Computed values

r2SCAN+rVV10 predicts that a surface Ru atom (bonded to H and 12 Ru; 2.1 Å below the adsorbate-free surface's top heavy atom; one of 3 alike) beside adsorbed atomic Cl on Ru(0001) with 1 ML of H in fcc sites (adsorption density 0.99 nm⁻²) has a bond length Ru-H of 1.97 Å, a shortest bond length Ru-Ru of 2.59 Å and a longest bond length Ru-Ru of 2.75 Å.